Simulation summary

Ta$_2$NbIr$_3$In$_3$ (Amm2); TM; near-Fermi-level density of states (DOS, window half-width ≈ 0.2 eV): 0.428 states/eV per atom
PuPt$_2$Si$_2$ (P4/nmm), +0.5% (001) biaxial strain; DFT (PBEsol) (remark: not the ground state); near-Fermi-level density of states (DOS, window half-width ≈ 0.2 eV): 2.214 states/eV per atom; spin polarisation near the Fermi level: 77.91 %; largest local magnetic moment (spin contribution): 4.941 μ_B; E$_{strain}$: 0.424 meV/atom; average in-plane stress (tensile positive): 0.816 GPa
AlGa (R$\bar{3}$m), -1.5% equibiaxial strain in (0001), other strain components zero; LAK; near-Fermi-level density of states (DOS, window half-width ≈ 0.2 eV): 0.358 states/eV per atom; average electron speed at the Fermi level: 15.14 10⁵ m/s
CaLaCo2Si4 (Amm2); N12; near-Fermi-level density of states (DOS, window half-width ≈ 0.2 eV): 0.622 states/eV per atom